{"compound": "hydroxylated α-cristobalite SiO2(101) (4.9 OH/nm², single silanols)", "system": "etch step (*O)3Ge(OH) + HCl(g) → (*O)3GeCl + H2O(g) (HCl replacing OH; Ge in place of the reacting Si atom), lateral cell size: 1.63 nm²", "method": "r2SCAN+rVV10", "length of the new Ge-Cl bond in the product [Å]": 2.10}
{"compound": "Ge(100)-2×1:H, with a single H on every dimer atom", "system": "reaction Ge-H* + SnCl4 → Ge-Cl* + SnHCl3, 1.28 nm² periodic slab model", "method": "r2SCAN+rVV10", "length of the new Ge-Cl bond in the product [Å]": 2.19}